Simulation summary

## MgZnTi₂O₆ in R3, rhombohedral
r2SCAN results
first-step silicon uptake by weight of starting material: 5.0 %

## ZnTiB₂O₆ in C2/c, monoclinic
r2SCAN results
first-step silicon uptake by weight of starting material: 6.1 %